Computed values

* amorphous SiO2 surface model (OH coverage = 4.1 nm⁻²), band of the Si-O stretch of OH bonded to Si (mixed with the motion of the slab's own bonds; bend of OH bonded to Si; one mode per cell) at the reacting site after the step O-H* + Si2Cl6 → O-Si(SiCl3)Cl2* + HCl (SiCl3 = trichlorosilyl), supercell cross-section 1.5 nm²: r²SCAN+rVV10 (remark: one small patch, and a learned potential made the glass; the product may have lower forms) mean length of the stretching bonds 1.627 Å, Cartesian force constant between the bond's two atoms (along the bond) 26.4 eV/Å²
* H-terminated Si(001)-(2×1), band of the antisymmetric B-H stretch of BH2 bonded to two Si (one mode per cell) at the reacting site after the step BH3(g) + H* → BH2* + H2(g) (at a surface Si atom), supercell cross-section 2.4 nm²: rev-vdW-DF2 (remark: the product may have lower forms) mean length of the stretching bonds 1.213 Å